CH$_2$CoO$_3$ [R$\bar{3}$] by r2SCAN+U+rVV10 shifted to the HSE06 gap → direct optical absorption onset E$_{onset}$ at 1 μm⁻¹ 4.58 eV, computed E$_{onset}$ − E$_g$ 0.19 eV, direct optical absorption onset E$_{onset}$ at 10 μm⁻¹ 6.09 eV, direct-transition absorption coefficient α(589 nm) 0.00 per μm, ideal solar cell efficiency for a 0.5 μm thick absorber with direct absorption only 0.0 %
CsNaTlBr$_3$ [P2$_1$/m] by r2SCAN shifted to the HSE06 gap with spin–orbit coupling → direct optical absorption onset E$_{onset}$ at 1 μm⁻¹ 3.95 eV, computed E$_{onset}$ − E$_g$ 0.16 eV, direct optical absorption onset E$_{onset}$ at 10 μm⁻¹ 4.24 eV, direct-transition absorption coefficient α(589 nm) 0.00 per μm, ideal solar cell efficiency for a 0.5 μm thick absorber with direct absorption only 0.1 %
Rb$_2$KTbF$_6$ [P2$_1$/c] by r2SCAN shifted to the HSE06 gap (remark: 4f levels left out) → direct optical absorption onset E$_{onset}$ at 1 μm⁻¹ 8.66 eV, computed E$_{onset}$ − E$_g$ 0.07 eV, direct optical absorption onset E$_{onset}$ at 10 μm⁻¹ 9.53 eV, direct-transition absorption coefficient α(589 nm) 0.00 per μm, ideal solar cell efficiency for a 0.5 μm thick absorber with direct absorption only 0.0 %
Cs$_3$Pb$_2$F$_7$ [I4/mmm] by r2SCAN shifted to the HSE06 gap → direct optical absorption onset E$_{onset}$ at 1 μm⁻¹ 4.23 eV, computed E$_{onset}$ − E$_g$ 0.01 eV, direct optical absorption onset E$_{onset}$ at 10 μm⁻¹ 5.16 eV, direct-transition absorption coefficient α(589 nm) 0.00 per μm, ideal solar cell efficiency for a 0.5 μm thick absorber with direct absorption only 0.0 %
Er(IO$_3$)$_3$·2H$_2$O [P$\bar{1}$] by r2SCAN+rVV10 shifted to the HSE06 gap (remark: 4f levels left out) → direct optical absorption onset E$_{onset}$ at 1 μm⁻¹ 5.26 eV, computed E$_{onset}$ − E$_g$ 0.07 eV, direct optical absorption onset E$_{onset}$ at 10 μm⁻¹ 5.41 eV, direct-transition absorption coefficient α(589 nm) 0.00 per μm, ideal solar cell efficiency for a 0.5 μm thick absorber with direct absorption only 0.0 %
TlBi2ScO6 [R3] by r2SCAN shifted to the HSE06 gap → direct optical absorption onset E$_{onset}$ at 1 μm⁻¹ 3.83 eV, computed E$_{onset}$ − E$_g$ 0.21 eV, direct optical absorption onset E$_{onset}$ at 10 μm⁻¹ 3.83 eV, direct-transition absorption coefficient α(589 nm) 0.00 per μm, ideal solar cell efficiency for a 0.5 μm thick absorber with direct absorption only 0.2 %
Cs2BeTe2 [Ibam] by r2SCAN+rVV10 shifted to the HSE06 gap → direct optical absorption onset E$_{onset}$ at 1 μm⁻¹ 3.40 eV, computed E$_{onset}$ − E$_g$ 0.14 eV, direct optical absorption onset E$_{onset}$ at 10 μm⁻¹ 3.81 eV, direct-transition absorption coefficient α(589 nm) 0.00 per μm, ideal solar cell efficiency for a 0.5 μm thick absorber with direct absorption only 1.6 %
NaLiHfF$_6$ [P$\bar{3}$1c] by r2SCAN shifted to the HSE06 gap → direct optical absorption onset E$_{onset}$ at 1 μm⁻¹ 10.04 eV, computed E$_{onset}$ − E$_g$ 0.13 eV, direct optical absorption onset E$_{onset}$ at 10 μm⁻¹ 10.09 eV, direct-transition absorption coefficient α(589 nm) 0.00 per μm, ideal solar cell efficiency for a 0.5 μm thick absorber with direct absorption only 0.0 %
CuCNH2S2 [P212121] by r2SCAN shifted to the HSE06 gap → direct optical absorption onset E$_{onset}$ at 1 μm⁻¹ 2.88 eV, computed E$_{onset}$ − E$_g$ 0.13 eV, direct optical absorption onset E$_{onset}$ at 10 μm⁻¹ 3.04 eV, direct-transition absorption coefficient α(589 nm) 0.00 per μm, ideal solar cell efficiency for a 0.5 μm thick absorber with direct absorption only 5.8 %
FrAu3Se2 [P-3m1] by r2SCAN+rVV10 shifted to the HSE06 gap → direct optical absorption onset E$_{onset}$ at 1 μm⁻¹ 2.78 eV, computed E$_{onset}$ − E$_g$ 0.22 eV, direct optical absorption onset E$_{onset}$ at 10 μm⁻¹ 3.18 eV, direct-transition absorption coefficient α(589 nm) 0.00 per μm, ideal solar cell efficiency for a 0.5 μm thick absorber with direct absorption only 6.6 %
C$_{12}$H$_{14}$CdCl$_4$N$_2$ [P2$_1$/c] by r2SCAN+rVV10 shifted to the HSE06 gap → direct optical absorption onset E$_{onset}$ at 1 μm⁻¹ 4.33 eV, computed E$_{onset}$ − E$_g$ 0.00 eV, direct optical absorption onset E$_{onset}$ at 10 μm⁻¹ 4.33 eV, direct-transition absorption coefficient α(589 nm) 0.00 per μm, ideal solar cell efficiency for a 0.5 μm thick absorber with direct absorption only 0.0 %
hexagonal barium metatitanate [P6$_3$/mmc] by r2SCAN shifted to the HSE06 gap → direct optical absorption onset E$_{onset}$ at 1 μm⁻¹ 3.65 eV, computed E$_{onset}$ − E$_g$ 0.34 eV, direct optical absorption onset E$_{onset}$ at 10 μm⁻¹ 4.19 eV, direct-transition absorption coefficient α(589 nm) 0.00 per μm, ideal solar cell efficiency for a 0.5 μm thick absorber with direct absorption only 0.8 %
CeAlH6 [R-3m] by r2SCAN shifted to the HSE06 gap → direct optical absorption onset E$_{onset}$ at 1 μm⁻¹ 3.25 eV, direct optical absorption onset E$_{onset}$ at 10 μm⁻¹ 5.34 eV, direct-transition absorption coefficient α(589 nm) 0.00 per μm
Ba$_3$Co$_3$(TeO$_6$)(PO$_4$)$_2$ [P321] by r2SCAN+U shifted to the HSE06 gap → direct optical absorption onset E$_{onset}$ at 1 μm⁻¹ 4.77 eV, computed E$_{onset}$ − E$_g$ 0.55 eV, direct optical absorption onset E$_{onset}$ at 10 μm⁻¹ 5.10 eV, direct-transition absorption coefficient α(589 nm) 0.00 per μm, ideal solar cell efficiency for a 0.5 μm thick absorber with direct absorption only 0.0 %
BaCu2F8 [I-4] by r2SCAN shifted to the HSE06 gap → direct optical absorption onset E$_{onset}$ at 1 μm⁻¹ 4.05 eV, computed E$_{onset}$ − E$_g$ 0.03 eV, direct optical absorption onset E$_{onset}$ at 10 μm⁻¹ 4.21 eV, direct-transition absorption coefficient α(589 nm) 0.00 per μm, ideal solar cell efficiency for a 0.5 μm thick absorber with direct absorption only 0.0 %
SrMn(SeO4)2 [R-3] by r2SCAN+U shifted to the HSE06 gap → direct optical absorption onset E$_{onset}$ at 1 μm⁻¹ 4.90 eV, computed E$_{onset}$ − E$_g$ 0.98 eV, direct optical absorption onset E$_{onset}$ at 10 μm⁻¹ 5.59 eV, direct-transition absorption coefficient α(589 nm) 0.00 per μm, ideal solar cell efficiency for a 0.5 μm thick absorber with direct absorption only 0.0 %
SiP$_4$H$_8$ [P2$_1$/c] by r2SCAN+rVV10 shifted to the HSE06 gap → direct optical absorption onset E$_{onset}$ at 1 μm⁻¹ 4.45 eV, computed E$_{onset}$ − E$_g$ 0.15 eV, direct optical absorption onset E$_{onset}$ at 10 μm⁻¹ 4.83 eV, direct-transition absorption coefficient α(589 nm) 0.00 per μm, ideal solar cell efficiency for a 0.5 μm thick absorber with direct absorption only 0.0 %
KInUCl6 [P-31c] by r2SCAN+U shifted to the HSE06 gap → direct optical absorption onset E$_{onset}$ at 1 μm⁻¹ 3.00 eV, computed E$_{onset}$ − E$_g$ 0.07 eV, direct optical absorption onset E$_{onset}$ at 10 μm⁻¹ 5.44 eV, direct-transition absorption coefficient α(589 nm) 0.00 per μm, ideal solar cell efficiency for a 0.5 μm thick absorber with direct absorption only 2.6 %
Cs$_2$Hg$_2$PdCl$_8$ [C2/m] by r2SCAN+rVV10 shifted to the HSE06 gap → direct optical absorption onset E$_{onset}$ at 1 μm⁻¹ 4.21 eV, computed E$_{onset}$ − E$_g$ 0.81 eV, direct optical absorption onset E$_{onset}$ at 10 μm⁻¹ 4.55 eV, direct-transition absorption coefficient α(589 nm) 0.00 per μm, ideal solar cell efficiency for a 0.5 μm thick absorber with direct absorption only 0.6 %
C$_{10}$H$_{10}$N$_2$O$_2$ [P2$_1$/c] by r2SCAN+rVV10 shifted to the HSE06 gap → direct optical absorption onset E$_{onset}$ at 1 μm⁻¹ 2.94 eV, computed E$_{onset}$ − E$_g$ 0.04 eV, direct optical absorption onset E$_{onset}$ at 10 μm⁻¹ 4.59 eV, direct-transition absorption coefficient α(589 nm) 0.00 per μm, ideal solar cell efficiency for a 0.5 μm thick absorber with direct absorption only 2.5 %
CsS2 [I-42d] by r2SCAN+rVV10 shifted to the HSE06 gap → direct optical absorption onset E$_{onset}$ at 1 μm⁻¹ 3.14 eV, computed E$_{onset}$ − E$_g$ 0.32 eV, direct optical absorption onset E$_{onset}$ at 10 μm⁻¹ 3.75 eV, direct-transition absorption coefficient α(589 nm) 0.00 per μm, ideal solar cell efficiency for a 0.5 μm thick absorber with direct absorption only 3.5 %
LaP$_3$O$_9$·3H$_2$O [P$\bar{6}$] by r2SCAN shifted to the HSE06 gap → direct optical absorption onset E$_{onset}$ at 1 μm⁻¹ 7.68 eV, computed E$_{onset}$ − E$_g$ 0.28 eV, direct optical absorption onset E$_{onset}$ at 10 μm⁻¹ 7.85 eV, direct-transition absorption coefficient α(589 nm) 0.00 per μm, ideal solar cell efficiency for a 0.5 μm thick absorber with direct absorption only 0.0 %
lanthanum chloride molybdate (LaMoO$_4$Cl) [C2/m] by r2SCAN shifted to the HSE06 gap → direct optical absorption onset E$_{onset}$ at 1 μm⁻¹ 4.71 eV, computed E$_{onset}$ − E$_g$ 0.57 eV, direct optical absorption onset E$_{onset}$ at 10 μm⁻¹ 5.19 eV, direct-transition absorption coefficient α(589 nm) 0.00 per μm, ideal solar cell efficiency for a 0.5 μm thick absorber with direct absorption only 0.0 %
orthorhombic TmVO$_3$ by r2SCAN+U shifted to the HSE06 gap (remark: 4f levels left out) → direct optical absorption onset E$_{onset}$ at 1 μm⁻¹ 3.03 eV, computed E$_{onset}$ − E$_g$ 0.14 eV, direct optical absorption onset E$_{onset}$ at 10 μm⁻¹ 3.27 eV, direct-transition absorption coefficient α(589 nm) 0.00 per μm, ideal solar cell efficiency for a 0.5 μm thick absorber with direct absorption only 3.5 %
LaAcO2Te [I4mm] by r2SCAN shifted to the HSE06 gap with spin–orbit coupling → direct optical absorption onset E$_{onset}$ at 1 μm⁻¹ 2.77 eV, computed E$_{onset}$ − E$_g$ 0.12 eV, direct optical absorption onset E$_{onset}$ at 10 μm⁻¹ 3.25 eV, direct-transition absorption coefficient α(589 nm) 0.00 per μm, ideal solar cell efficiency for a 0.5 μm thick absorber with direct absorption only 6.9 %
manganese tris(metaphosphate) (MnP$_3$O$_9$) [P2$_1$2$_1$2$_1$] by r2SCAN+U shifted to the HSE06 gap → direct optical absorption onset E$_{onset}$ at 1 μm⁻¹ 3.65 eV, computed E$_{onset}$ − E$_g$ 0.03 eV, direct optical absorption onset E$_{onset}$ at 10 μm⁻¹ 4.41 eV, direct-transition absorption coefficient α(589 nm) 0.00 per μm, ideal solar cell efficiency for a 0.5 μm thick absorber with direct absorption only 0.5 %
YPdF$_6$ [P$\bar{1}$] by r2SCAN shifted to the HSE06 gap → direct optical absorption onset E$_{onset}$ at 1 μm⁻¹ 2.91 eV, computed E$_{onset}$ − E$_g$ 0.10 eV, direct optical absorption onset E$_{onset}$ at 10 μm⁻¹ 3.56 eV, direct-transition absorption coefficient α(589 nm) 0.00 per μm, ideal solar cell efficiency for a 0.5 μm thick absorber with direct absorption only 2.4 %
K2PuW3O12 [R-3m] by r2SCAN shifted to the HSE06 gap → direct optical absorption onset E$_{onset}$ at 1 μm⁻¹ 2.79 eV, computed E$_{onset}$ − E$_g$ 0.09 eV, direct optical absorption onset E$_{onset}$ at 10 μm⁻¹ 2.84 eV, direct-transition absorption coefficient α(589 nm) 0.00 per μm, ideal solar cell efficiency for a 0.5 μm thick absorber with direct absorption only 6.0 %
CsNaTe [P4/nmm] by r2SCAN+rVV10 shifted to the HSE06 gap → direct optical absorption onset E$_{onset}$ at 1 μm⁻¹ 3.03 eV, computed E$_{onset}$ − E$_g$ 0.13 eV, direct optical absorption onset E$_{onset}$ at 10 μm⁻¹ 3.60 eV, direct-transition absorption coefficient α(589 nm) 0.00 per μm, ideal solar cell efficiency for a 0.5 μm thick absorber with direct absorption only 4.0 %
orthorhombic ZnCs2GeS4 [Fddd, No. 70] by r2SCAN+rVV10 shifted to the HSE06 gap → direct optical absorption onset E$_{onset}$ at 1 μm⁻¹ 4.13 eV, computed E$_{onset}$ − E$_g$ 0.16 eV, direct optical absorption onset E$_{onset}$ at 10 μm⁻¹ 5.10 eV, direct-transition absorption coefficient α(589 nm) 0.00 per μm, ideal solar cell efficiency for a 0.5 μm thick absorber with direct absorption only 0.0 %
β-trisilicon tetranitride by r2SCAN shifted to the HSE06 gap → direct optical absorption onset E$_{onset}$ at 1 μm⁻¹ 6.56 eV, computed E$_{onset}$ − E$_g$ 0.79 eV, direct optical absorption onset E$_{onset}$ at 10 μm⁻¹ 7.29 eV, direct-transition absorption coefficient α(589 nm) 0.00 per μm, ideal solar cell efficiency for a 0.5 μm thick absorber with direct absorption only 0.0 %
Li$_2$MnSnS$_4$ [Pc] by r2SCAN shifted to the HSE06 gap → direct optical absorption onset E$_{onset}$ at 1 μm⁻¹ 3.22 eV, computed E$_{onset}$ − E$_g$ 0.04 eV, direct optical absorption onset E$_{onset}$ at 10 μm⁻¹ 3.55 eV, direct-transition absorption coefficient α(589 nm) 0.00 per μm, ideal solar cell efficiency for a 0.5 μm thick absorber with direct absorption only 2.7 %